formula & symmetry & functional & calculated electronic band gap [eV] \\
\hline
Li4Zn3 & I4/mmm & DFT-r2SCAN & 0.00 \\